Calculated properties

ZrSeTe (P3m1, trigonal) by LDA → density of states N(E) averaged over approximately EF ± 0.2 eV 0.266 states/eV per atom, average Fermi velocity 4.241 10⁵ m/s
cobalt nickel silicide (Co2NiSi6) (Immm, orthorhombic), (100) surface, film 3.8 angstroms in thickness by r2SCAN → density of states N(E) averaged over approximately EF ± 0.2 eV 0.489 states/eV per atom
intermetallic NiCu2Al (F-43m, cubic), (110) surface, film 8.1 angstroms in thickness by PBEsol → density of states N(E) averaged over approximately EF ± 0.2 eV 0.411 states/eV per atom
titanium silicide (TiSi), slab cut parallel to the (100) plane, thickness of about 10 Å, with substitution of the outermost Si by Al by PW91 → density of states N(E) averaged over approximately EF ± 0.2 eV 0.686 states/eV per atom
CoTi, (110) film, about 8 Å thick, with Al for the outermost Ti by LDA → density of states N(E) averaged over approximately EF ± 0.2 eV 0.935 states/eV per atom, maximum local spin moment 0.000 Bohr magnetons
hafnium tantalum carbide (HfTaC2) (R-3m, rhombohedral), (11-20) surface, film 7.9 angstroms in thickness by LDA (remark: doubtful) → density of states N(E) averaged over approximately EF ± 0.2 eV 0.281 states/eV per atom
hafnium tantalum carbide (Hf2TaC3) (C2/m, monoclinic), (100) surface, film 6.8 angstroms in thickness by PBE (remark: doubtful: the k-mesh, or the interpolation on it, may be too coarse) → density of states N(E) averaged over approximately EF ± 0.2 eV 0.242 states/eV per atom
intermetallic NbCu (P63/mmc, hexagonal), (10-10) surface, film 10.3 angstroms in thickness by PBEsol → density of states N(E) averaged over approximately EF ± 0.2 eV 0.799 states/eV per atom